Simulation summary

When gaseous AlMe2(iPr-amd)⁻ (doublet, anion of: (N,N'-diisopropylacetamidinato)dimethylaluminium) is calculated with ωB97X-D3(BJ) (remark: the ion is at best metastable), the ZPE is 8.506 eV.